Simulation summary

Ba₂La₂Bi₂P (I4/mmm) / r2SCAN+rVV10 / 5p orbital population per Ba atom (occupied states) 6.0 / occupied Ba 5p band centre relative to EF -14.85 eV / 5d orbital population per La atom (occupied states) 2.1 / 4f orbital population per La atom (occupied states) 0.2 / occupied La 4f band centre relative to EF -1.97 eV / 6s orbital population per Bi atom (occupied states) 1.8
NiCo₃As₃S₅ (R3) / r²SCAN / worst-axis resistivity scaling figure of merit ρ0 × λ 43.8 ×10⁻¹⁶ Ω m² / spin polarization of the current 100 %
MgMn₅Rh₆ (Immm) / r²SCAN / closest Mn–Rh contact distance 2.61 Å / closest Mg–Rh contact distance 2.65 Å
FeNi₄Cu₃ (I4/mmm) / r2SCAN + SOC / magnetic anisotropy constant K -0.82 MJ/m³ / MCA energy -0.091 meV per magnetic atom / magnetization due to electron spin 0.69 T